Computed values

r2SCAN gives C23Si25 [P3m1] a bulk modulus of 216 GPa.